DFT-r2SCAN predicts that an Ir_Ru center (site 2 of 3) in Sr6Ru3O14 in #143 (1-in-6 replacement) (remark: not the ground state; doubtful: two programs disagree under PBEsol) has a density of states within about 0.4 eV of the Fermi level of 0.260 states/eV per atom, a spin polarisation near the Fermi level of -59.57 %, a net spin moment of the cell of 11 μB and a largest spin moment on one atom of 1.740 μB. HSE06+D3(BJ) predicts that a nanosheet of gold difluoride (AuF2) in #64 (1 monolayer) has a density of states within about 0.2 eV of the Fermi level of 0.434 states/eV per atom.